DFT (r2SCAN) predicts that CaCu2S2 (P-3m1) has a net spin moment of 0.00 Bohr magnetons per atom.

DFT-PBE gives FeZrOF5 (Imma) a net spin moment of 0.00 Bohr magnetons per atom.

r2SCAN+rVV10 predicts that HgZn2Cl6 (P1) has a net spin moment of 0.00 Bohr magnetons per atom.

DFT-PBE gives chalcopyrite AgGaTe2 a net spin moment of 0.00 Bohr magnetons per atom.

r2SCAN+rVV10 predicts that Bi2Sn5I10 (R-3m) has a net spin moment of 0.00 Bohr magnetons per atom.

DFT-PBE predicts that Cs2TiP2 (Ibam) has a net spin moment of 0.00 Bohr magnetons per atom.

DFT (r2SCAN) gives Ni12H (P-3m1) a net spin moment of 0.65 Bohr magnetons per atom.

DFT (r2SCAN) predicts that Lu4Y2MgNi2 (Immm) has a net spin moment of 0.00 Bohr magnetons per atom.

DFT (r2SCAN) gives SrPbTe2 (R-3m) a net spin moment of 0.00 Bohr magnetons per atom.

DFT (r2SCAN) gives HfNi2Al5 (I4/mmm) a net spin moment of 0.00 Bohr magnetons per atom.

DFT (r2SCAN) gives Y3Pt (Pnma) a net spin moment of 0.14 Bohr magnetons per atom.

r2SCAN+rVV10 predicts that ScOCl (R-3m) has a net spin moment of 0.00 Bohr magnetons per atom.